orthorhombic CsPbBr$_3$ (Amm2, no. 38) / SCAN (remark: doubtful: it includes the strain energy of another functional's geometry) / relative energy E$_{rel}$ (reference: Pnma structure): 11.12 meV per atom
rock-salt SnSe / MACE-MPA-0 (machine-learned potential) (remark: doubtful: it includes the strain energy of another functional's geometry) / relative energy E$_{rel}$ (reference: Pnma structure): 4.39 meV per atom